r2SCAN on r2SCAN+rVV10 geometries gives an unsupported 8-cation-layer HfO2 (100) slab cleaved from the tetragonal P42/nmc phase (indexed with a = 3.6 Å, b = 3.6 Å, c = 5.2 Å, coverage of 5 H2O per 37 Å² on each surface) (remark: not checked against measurements; it may have no barrier to the lower form; some molecules are loosely bound and turn easily; sensitive to the arrangement of H; only metastable) an absolute difference in E_vac between the top and bottom surfaces of 0.00 eV.